Computed values

- chlorinated α-Al2O3(0001), with 5.1 terminal Cl and 5.1 bridging OH per nm², recoil ejection of OH from the surface, recoil group: whole OH, direction: outward normal, O-Al bonds to surface: 3, depth of group's O below highest atom: 2.63 Å, cell: 1.37 nm², temperature: 0 K: RPBE on r2SCAN geometries (remark: not checked against measurements) rigid separation energy of neutral OH from the surface (no atoms relaxed) 6.06 eV
- fluorinated monoclinic HfO2(001), with 7.6 bridging F per nm², then modified (O replaced by 2 F: 5.7 per nm²), recoil ejection of HfF from the surface, kick along the outward normal to the group HfF as a whole, which has 2 Hf-O and 5 Hf-F bonds to the surface and whose Hf lies 1.61 Å below the highest atom, 1.06 nm² cell at 0 K: HSE06 on r2SCAN geometries (remark: not checked against measurements) rigid separation energy of neutral HfF from the surface (no atoms relaxed) 21.70 eV